α-As2Se3, strontium substitutional on arsenic, site 4e (3 × Se, mean bond length 2.42 Å) / r²SCAN+rVV10 with HSE06 band edges (remark: such peaks were too low in GaN; this method missed its lab check on levels) / vertical emission energy for radiative electron capture by the 0 state 0.70 eV
bond cleavage in SiH2Cl2* giving SiH2Cl* + Cl* on Si-terminated C54-TiSi2(111) after preadsorption of 5.9 I atoms nm⁻², slab cell with a surface area of 1.36 nm² / RPBE//rev-vdW-DF2 (remark: the layer has a lower arrangement that the search missed; the surface itself rearranges; counts from the reactant's rearranged layer; the saddle is mainly another motion than the bond's breaking) / transition-state energy relative to the gas-phase reactant 2.15 eV
W vacancy at the Si-terminated WSi2(101) surface (C11b structure), ideal surface with the energetically preferred termination / RPBE (remark: not checked against measurements; a lower form of the defect may exist; may depend on the cell's size; may not be converged with the cell's size; uses lower magnetic states in which it wasn't relaxed; this ideal face wouldn't be stable in equilibrium) / E_f,eff (300 °C, stoichiometric bulk reference) 1.07 eV
alpha-quartz SiO2, hafnium substitutional on silicon paired with a native oxygen interstitial, lowest-energy configuration for each charge state / HSE (remark: not checked against measurements) / relaxation volume in charge state 0 30.2 Å³ / slope of the defect formation energy versus biaxial strain in the (001) plane (tensile positive) for charge state 0 -92 meV/% / rate of change of the formation energy with uniaxial-stress tensile strain along [100], q = 0, lowest value over orientations -63 meV/% / rate of change of the formation energy with uniaxial-stress tensile strain along [100], q = 0, highest value over orientations -21 meV/%
(2×1) reconstruction of clean Si(001), band of the Si-H stretch of SiH bonded to three Si (one mode per cell) at the reacting site after the step GeH3CH3(g) → GeH2CH3* + H* (at the two atoms of one dimer (bare Si and bare Si)), 2.4 nm² per periodic cell / rev-vdW-DF2 (remark: the product may have lower forms) / harmonic frequency 2075 cm⁻¹
ZrO2(-111) (monoclinic, fluorinated surface, 18.0 F/nm²), reaction Zr* + THF(g) → Zr(THF)* at a top Zr atom (originally bonded to 6 F; already out on the surface, 6.4 Å from its lattice site), on a reconstructed surface, cell area 1.33 nm² / ωB97M-V//r²SCAN+rVV10 (remark: not checked against measurements; includes a rearrangement of the surface; the surface has many rebuilt forms, and lower ones may exist; the surface is metastable, as it has a lower form) / reaction energy of the ligand's uptake -1.68 eV
ferroelectric orthorhombic HfO2, strontium substitutional on hafnium paired with hydrogen in an interstitial position, charge -3, C1 symmetry, local vibrational mode: the 3rd highest of 3 / HSE06 at r²SCAN's lattice / harmonic vibrational frequency 1148 cm⁻¹
Br-exchanged Ge(100)-(2×1):H (one H per dimer atom) with 6.3 H per nm² converted to Br, reaction H(surface) + HBr(g) → Br(surface) + H2(g), 1.28 nm² slab cell / rev-vdW-DF2//r²SCAN+rVV10 (remark: r2SCAN+rVV10 missed its lab check on metals) / ΔE_r averaged over coverage from 0 to this value -0.82 eV / incremental reaction energy, averaged from 4.7 per nm² up to this coverage -0.74 eV